At the r²SCAN level, a neutral P-on-N antisite (site 1 of 3) in B5N3P2 (space group R3m) (40-atom cell, from the pure elements) shows an E_f of 1.36 eV.
According to vdW-DF-cx, the (11-20) face of ZrHf2N2 (space group R3m) (9.6-Å-thick slab) has a density of states within about 0.2 eV of the Fermi energy of 0.653 states/eV per atom.
At the MACE-MPA-0 (machine-learned potential) level, a substitutional Mo impurity at the W site (Mo_W) in NbW2TiSe8 (space group P-6m2) (substitution level 1/8) (remark: doubtful: it includes the strain energy of another functional's geometry) shows a substitution energy E_sub of -0.24 eV.
According to HSE, a substitutional Cd impurity at the Ga site (Cd_Ga) in Al2Ga2InP5 (space group I-4m2) (substitution level 1/6) has a substitution energy E_sub of 1.87 eV.
At the GFN1-xTB (tight binding) level, a neutral S-site vacancy (V_S) (site 3 of 8) in SnMo2WS8 (space group P3m1) (simulation box of 36 atoms) (remark: doubtful: the cells may differ in a second way, such as a distortion that only some of them made, so their differences needn't come from the stated change) shows a density of states within about 0.4 eV of the Fermi energy of 0.025 states/eV per atom.
According to r²SCAN, a neutral Ta-site vacancy (v_Ta) (site 1 of 5) in VW2Ta5C8 (space group Cm) (48-atom supercell, elemental reference states) has an E_f of 3.66 eV.
At the r2SCAN+D3(BJ) level, Nb3Ge2 (space group P4/mbm) shows a V/N of 16.5 Å³/atom.
According to OFR2, a substitutional In impurity at the Cd site (In_Cd) (site 1 of 4) in Cd6S5Se (space group R3) (substitution level 1/12) (remark: doubtful: it includes the strain energy of another functional's geometry) has a substitution energy E_sub of 0.97 eV.
At the r2SCAN+SOC level, InTi3N (space group C2/m) (remark: doubtful: it includes the strain energy of another functional's geometry) shows a formation energy of -0.96 eV per atom.
At the OFR2 level, the (11-20) face of IrCuS2 (space group R-3m) (14.3-Å-thick slab) (remark: doubtful: it includes the strain energy of another functional's geometry) shows a surface energy σ of 1.07 J/m2.
According to HSE, the (100) surface of HfSnSe2Te2 (space group C2/m) (12.4 Å film) has a workfunction of 5.62 eV.
At the TASK level, a substitutional Cl impurity at the Br site (Cl_Br) (5-fold site) in FeNa2Br4 (space group Cmmm) (doped with 6.25% chlorine) shows a net spin magnetization integrated over the cell of 16 Bohr magnetons and a maximum site-projected spin moment of 3.697 Bohr magnetons.
According to r²SCAN, BiSc5Te4 (space group C2/m) has a lattice constant a of 7.232 Å, a unit cell dimension b of 20.90 Å and a lattice parameter c of 4.181 Å.
According to LDA, InPd3 (space group Pm-3m) has a density of states within about 0.4 eV of the Fermi energy of 0.777 states/eV per atom.
At the r²SCAN level, Ca2ZrPbO6 (space group R3) shows a CBM effective mass of 0.71 m_0.
According to LDA, neutral Cu at an interstitial site (Cu_i) in AlIn2N3 (space group Cm) (36-atom supercell, elemental reference states) (remark: doubtful: it includes the strain energy of another functional's geometry) has an E_f of 3.45 eV.
At the r2SCAN+SOC level, the (100) face of GaCuPt4 (space group C2/m) (16.5-Å-thick slab) shows a density of states within about 0.2 eV of the Fermi energy of 0.611 states/eV per atom.
At the r²SCAN level, a substitutional Mn impurity at the Ir site (Mn_Ir) (10-fold site) in SnIrZr (space group P-62c) (substitution level 1/12) (remark: doubtful) shows a substitution energy E_sub of 2.58 eV.
According to GGA-PBEsol, the (100) face of SnAgAu4 (space group C2/m) (9.6-Å-thick slab) has a computed E_gap of 0.00 eV.
At the PET-OMat-S (machine-learned potential) level, the (10-10) surface of Zr6GeBi2 (space group P-62m) (6.6 Å film) shows a surface energy σ of 1.12 J/m2.
According to LDA, In2Ag3Au2 (space group C2/m) has a density of states within about 0.2 eV of the Fermi energy of 0.281 states/eV per atom.
At the LDA level, the (110) face of MoV (space group Pm-3m) (6.4-Å-thick slab) shows a density of states within about 0.2 eV of the Fermi energy of 1.292 states/eV per atom.
At the BEEF-vdW level, a (10-10) slab of AuV6 (parent-cubic {541} orientation, thickness of about 10 Å, with replacement of the outermost vanadium by niobium) shows a density of states within about 0.2 eV of the Fermi energy of 1.108 states/eV per atom.
At the r²SCAN level, a neutral Pt-on-Ag antisite in PtAgCuAl3 (space group Pmm2) (24-atom cell) shows an average displacement of first-nearest-neighbor atoms away from the defect site of -0.049 Å and a maximum change in position of a host atom of 0.085 Å.
At the r²SCAN level, the (010) face of SnPb4S3Se2 (space group Cm) (8.4-Å-thick slab) shows an IP of 4.66 eV.
According to HISS, Sn4NiCo (space group R-3m) has a density of states within about 0.2 eV of the Fermi energy of 0.235 states/eV per atom.
According to HSE, NiPtCaGe2 (space group F222) has a density of states within about 0.4 eV of the Fermi energy of 0.446 states/eV per atom.
According to Hartree-Fock, a substitutional Fe impurity at the Al site (Fe_Al) in AlWO4 (space group C2/m) (substitution level 1/8) has a net spin magnetization integrated over the cell of 5 Bohr magnetons and a maximum site-projected spin moment of 4.522 Bohr magnetons.
According to HSE, the (100) face of ZnMgS2 (space group Pnma) (9.4-Å-thick slab) has a computed E_gap of 3.36 eV.
At the GGA-PBEsol level, neutral H at an interstitial site (H_i) in Al8Fe4Tb (space group I4/mmm) (simulation box of 26 atoms) shows a maximum change in position of a host atom of 0.054 Å.
At the LDA level, the (100) face of Zn2NBr (space group Pna2_1) (15.5-Å-thick slab) shows an EA of 4.50 eV.
According to HSE, the (010) face of CdCu2GeS3Se (space group Cm) (3.9-Å-thick slab) has an IP of 6.44 eV.